First-principles data

formula, theory, remark, result
cubic KZnF3 (100)/cubic BaSnO3 (100) heterojunction, r²SCAN+rVV10 with HSE06 band edges, -, valence band offset of KZnF3 with respect to BaSnO3 -1.85 eV; conduction band offset of KZnF3 with respect to BaSnO3 1.94 eV
hexagonal GaS (0001)/cubic BN (110) heterojunction, r²SCAN+rVV10 with HSE06 band edges, -, valence band offset of GaS with respect to BN 1.90 eV; conduction band offset of GaS with respect to BN -1.61 eV
cubic BaS (100)/tetragonal SrO2 (001) heterojunction, r²SCAN+rVV10 with HSE06 band edges, -, valence band offset of BaS with respect to SrO2 1.06 eV; conduction band offset of BaS with respect to SrO2 -0.578 eV
tetragonal SnO2 (101)/hexagonal WSe2 (0001) heterojunction, r²SCAN+rVV10 with HSE06 band edges, -, valence band offset of SnO2 with respect to WSe2 -2.66 eV; conduction band offset of SnO2 with respect to WSe2 -1.22 eV
cubic KZnF3 (110)/tetragonal ZnF2 (100) heterojunction, r²SCAN+rVV10 with HSE06 band edges, -, valence band offset of KZnF3 with respect to ZnF2 0.496 eV; conduction band offset of KZnF3 with respect to ZnF2 0.721 eV
cubic BaO (100)/tetragonal BaMoO4 (001) heterojunction, r²SCAN+rVV10 with HSE06 band edges, -, valence band offset of BaO with respect to BaMoO4 2.40 eV; conduction band offset of BaO with respect to BaMoO4 0.103 eV
trigonal CaO2H2 (0001)/hexagonal MoS2 (0001) heterojunction, r²SCAN+rVV10 with HSE06 band edges, -, valence band offset of CaO2H2 with respect to MoS2 -0.333 eV; conduction band offset of CaO2H2 with respect to MoS2 4.36 eV
cubic CdS (100)/orthorhombic Al4CO4 (010) heterojunction, r²SCAN+rVV10 with HSE06 band edges, -, valence band offset of CdS with respect to Al4CO4 1.15 eV; conduction band offset of CdS with respect to Al4CO4 -1.95 eV
R-3m RbNdO2(10-14) on P212121 As2O5(100), r²SCAN+rVV10 with HSE06 band edges, 4f levels left out, valence band offset of RbNdO2 with respect to As2O5 1.93 eV; conduction band offset of RbNdO2 with respect to As2O5 2.93 eV
P42/mnm ZnSb2O6(100) on P41212 TeO2(101), r²SCAN+rVV10 with HSE06 band edges, -, valence band offset of ZnSb2O6 with respect to TeO2 -1.82 eV; conduction band offset of ZnSb2O6 with respect to TeO2 -3.14 eV
Fm-3m KH(100) on P63/mmc CuAlO2(10-10), r²SCAN+rVV10 with HSE06 band edges, -, valence band offset of KH with respect to CuAlO2 0.386 eV; conduction band offset of KH with respect to CuAlO2 1.39 eV
P63/m Si3N4(10-10) on Pnma Sb2S3(100), r²SCAN+rVV10 with HSE06 band edges, -, valence band offset of Si3N4 with respect to Sb2S3 -0.344 eV; conduction band offset of Si3N4 with respect to Sb2S3 3.66 eV